[PET-OMAD-S (machine-learned potential)] Hf2ZrSn2S10 (P-3m1) (remark: doubtful: it includes the strain energy of another functional's geometry): formation energy from the elements = -1.1 eV atom⁻¹